According to optB88-vdW, In4Se3S [P3m1] (ordered P3m1 structure with 0% unlike-atom pairs) has a theoretical band gap of 0.15 eV.

At the PBE+D3(BJ) level, TaZr2HfS8 [P2/m] shows a theoretical band gap of 0.00 eV.

According to PBE+D3(BJ), TiZr2SSe5 [Cm] (4 GPa) has a theoretical band gap of 0.00 eV.

At the B3LYP level, wurtzite CuCl [P63mc] (+1% biaxial strain in the (0001) plane) shows a theoretical band gap of 2.02 eV. In the lab, unstrained CuCl (sphalerite, F-43m) shows a band gap of 3.4 eV (4.2 K, direct).